First-principles data

Compound, Symmetry, System, Functional, Result, experimental value
GeSi3O8, P312, P312 order with 50% unlike pairs, DFT-PBEsol, atomic volume 16 Å³/atom, -
Na2CuCrF6, Pnnm, -, DFT-r2SCAN, net magnetization 0.3 μB per atom, -
cubic BaTiO3, Pm-3m, Pm-3m starting model, DFT-PBE, VRH shear modulus G 106.9 GPa; Young's modulus (Voigt–Reuss–Hill average) 263.2 GPa; C11 283.3 GPa; C12 103.2 GPa; C44 119.8 GPa, "Young's modulus 120 GPa (cubic, ceramic, above Tc), C11 214 GPa (cubic), C12 140 GPa (cubic), C44 119 GPa (cubic); BaTiO3 (tetragonal, P4mm): shear modulus 67 GPa (polycrystal, 293 K)"
PtNiGe2, Pmc21, [010] axis strained uniaxially by +2.4%, DFT-PBEsol, atomic volume 15 Å³/atom, -